DFT results

crystal	space group	functional	result
MgIn₆Bi₂	C2/c, no. 15	r²SCAN+rVV10	bare plasma frequency ω_pl 4.68 eV; root mean square (RMS) electron velocity on the Fermi surface 7.50 ×10⁵ m/s; ρ·λ 18.1 ×10⁻¹⁶ Ω m²; ω_p,min 4.37 eV; ħω_p (max) 5.13 eV; resistivity scaling figure of merit ρλ for the best axis 15.4 ×10⁻¹⁶ Ω m²
SrPt₂O₄	I4₁/a, no. 88	r2SCAN meta-GGA	interband contribution to ε_2 at 0.5 eV 81; interband contribution to ε_2 at 0.75 eV 18; interband contribution to ε_2 at 1 eV 7.3; interband contribution to ε_2 at 1.25 eV 4.8; interband contribution to ε_2 at 1.5 eV 2.8; interband contribution to ε_2 at 2 eV 0.90
K₄Sm₃TbTe₈	R-3m, no. 166	r²SCAN+rVV10 shifted to the HSE06 gap	refractive index perpendicular to the c axis at 589 nm 2.97; c-axis refractive index at 589 nm 2.62
Y3Rh7Zn2	R-3m	r2SCAN meta-GGA	spectral extent of optical hyperbolicity 0.00 eV; absorptive part ε_2 of the interband dielectric function averaged from 800 to 2500 nm 63
In₂(O₂)F₆	Fmmm, no. 69	r²SCAN+rVV10	spin splitting between the valence band edges 2.75 eV; spin splitting between the conduction band edges 0.03 eV
NaPt₅Ge₂	Immm, no. 71	r2SCAN meta-GGA	ρ × λ (worst axis) 24.1 ×10⁻¹⁶ Ω m²
Ba₃Mg₃Ag₈	Immm, no. 71	r2SCAN meta-GGA	interband contribution to ε_2 at 3 eV 4.3; interband contribution to ε_2 at 5 eV 3.7
SrPd₂Bi	R-3m, no. 166	r²SCAN+rVV10	small-sphere absorption in water over the 400–700 nm range 26 μm²/μm³; small-sphere absorption in water over the 700–1350 nm range 5.9 μm²/μm³